{"compound": "NiAl", "space_group": "Pm-3m", "system": "solute Mo atoms, rich limits set by the pure elements or spontaneous vacancies, ignoring other compounds", "method": "RPBE on r2SCAN geometries", "remark": "the same calculation in r2SCAN missed its lab check; this route is in doubt", "equilibrium activation energy for diffusion by the Ni vacancy mechanism, relative to its most stable site (Ni-rich limit) [eV]": 4.22, "activation energy for Ni-vacancy-mediated diffusion at equilibrium under Al-rich conditions, referenced to the most stable site [eV]": 2.32}
{"compound": "NiSi", "space_group": "Pnma", "system": "solute Ru atoms, rich limits set by the pure elements or spontaneous vacancies, ignoring other compounds", "method": "PBEsol on r2SCAN geometries", "remark": "the same calculation in r2SCAN missed its lab check", "equilibrium activation energy for diffusion by the Ni vacancy mechanism, relative to its most stable site (Ni-rich limit) [eV]": 4.73, "activation energy for Ni-vacancy-mediated diffusion at equilibrium under Si-rich conditions, referenced to the most stable site [eV]": 3.55}